Simulation summary

crystal & case & theory & remark & result \\
\hline
hexagonal ZnO (P63mc) with Sr substituting for 2.78% of the Zn atoms (1.2×10²¹ cm⁻³) & periodic array of neutral dopants, at the undoped r2SCAN lattice, no spin-orbit coupling & HSE06 on r2SCAN geometries & not checked against measurements & host-band free-carrier density normalised to the dopant density 0.00; theoretical undoped host band gap 2.514 eV; theoretical HOMO–LUMO gap of the doped supercell over the sampled k-points 2.587 eV \\
dissociation of SiBrN(CH3)2* into SiN(CH3)2* and Br* on the Si-terminated TiSi(210) surface (lattice parameters b < c < a) & - & harmonic transition-state theory on optB88-vdW//rev-vdW-DF2 & the same calculation in rev-vdW-DF2 missed its lab check on barriers & log10 of the forward rate coefficient in s⁻¹ at 200 °C 12.5; log10 of the forward rate coefficient in s⁻¹ at 300 °C 12.6; log10 of the forward rate coefficient in s⁻¹ at 400 °C 12.6; log10 k_b (s⁻¹ per site, unit coverages) at 300 °C 11.6 \\
gas-phase dissociative ionization e⁻ + SiBr(NMe2) → Si(NMe2) + Br⁺ + 2 e⁻ & - & ωB97M-V//ωB97X-D3(BJ) & not checked against measurements & thermochemical threshold at 0 K 15.54 eV \\
AlF adsorbate on the Al/Ir-terminated IrAl(110) facet & - & rev-vdW-DF2 & this method missed its lab check on binding energies & harmonic Gibbs free energy of adsorption at 10 Pa and 200 °C -1.99 eV; harmonic Gibbs free energy of adsorption at 10 Pa and 300 °C -1.75 eV; harmonic Gibbs free energy of adsorption at 10 Pa and 400 °C -1.52 eV \\